## (101)-oriented α-cristobalite SiO2 with single ≡Si–OH groups at a surface concentration of 4.9 nm⁻², MoO2Cl2 adsorbed on a full inhibitor layer of (dimethylamino)trimethylsilane (bound by SiMe3(NMe2) + H* → SiC3H9* + C2H7N; 2.5 per nm²), less one molecule per cell,, 1.63 nm² cell
r²SCAN+rVV10 results
shortest distance from the molecule's O to the surface's H: 1.93 angstrom
shortest distance from the molecule's Mo to the surface's O: 2.33 angstrom
height of the precursor Mo atom above the topmost heavy atom of the undisturbed layer: -0.7 angstrom
net Bader charge of the adsorbed molecule: -0.06 e

## β-Si3N4(0001) with 6.0 OH and 6.0 NH per nm², ethanol adsorbed, 1.50 nm² cell
r²SCAN+rVV10 results
remark: the slab has a lower form
shortest distance from the molecule's O to the surface's H: 1.71 angstrom
shortest distance from the molecule's H to the surface's O: 1.89 angstrom
net Bader charge of the adsorbed molecule: 0.04 e